According to RPBE, Ag solute at the fcc Cu Σ3 (112)[11̄0] STGB (boundary loaded with 1.6 solute atoms per nm²) (remark: the same calculation in r2SCAN missed its lab check) has an impurity segregation energy at its preferred segregation site, relative to its preferred site in bulk copper (negative if bound) of -0.23 eV.